Crystal & Space group & Theory & Energy of formation [eV per atom] \\
\hline
Ga$_{2}$BN$_{2}$P & Imm2 & DFT-PBEsol & -0.49 \\